Simulation summary

Compound & Space group & Theory & Result \\
\hline
tetragonal LiLaOTe & P4/nmm & r²SCAN & nearest neighbours (La–O) 2.41 Å; nearest neighbours (Li–Te) 2.75 Å \\
MgNiRuIn & F-43m & r²SCAN & electrons per atom (filled shells, In 5p) 2.5; band centre from the Fermi level (filled shells, In 5p) -3.20 eV \\
tetragonal SrPd$_{2}$GaSb & P4/nmm & r²SCAN & computed band gap with spin-orbit coupling 0.00 eV \\
monoclinic Sr$_{3}$BiGaO$_{6}$ & P2$_{1}$/c & r²SCAN & distance to the next valence band 0.00 eV \\
β-MgPd$_{3}$ & - & r²SCAN & computed band gap 0.00 eV \\
Rb2CeW3O12 & R-3m & r²SCAN & energy above hull 64 meV/atom; cohesive energy 6.07 eV/atom; density 5.95 g/cm³; formation energy with spin-orbit coupling -2.532 eV/atom \\
rhombohedral KLaSe$_{2}$ & R$\bar{3}$m & r2SCAN+rVV10 & formation energy -2.10 eV/atom \\
monoclinic Y$_{6}$Te$_{3}$SeS$_{2}$ & C2/m & r2SCAN+rVV10 & elastic constant (C46) 27.8 GPa \\
rhombohedral Fe$_{2}$ZnC & R3m & r²SCAN & volume 10.5 Å³/atom \\
hexagonal SbTeCl & P6$_{3}$mc & r2SCAN+rVV10 & volume 31.2 Å³/atom \\
RbK2GdV2O8 & P-3m1 & HSE & computed band gap 4.95 eV \\
rhombohedral Cd$_{5}$TeS$_{4}$ & R3m & r2SCAN+rVV10 & mean Bader basin volume (Cd) 21.3 Å³; mean Bader basin volume (Te) 39.8 Å³; mean Bader basin volume (S) 30.3 Å³ \\